{"formula": "Ta-for-Rh substitution at the Σ5 (310)[001] symmetric tilt grain boundary in RhAl of CsCl type", "case": "substituting on the most open Rh site, one solute atom per 0.84 nm²", "xc": "DFT (r2SCAN)", "remark": "not checked against measurements", "segregation energy from a substitutional site in bulk RhAl (negative if bound) [eV]": -1.99}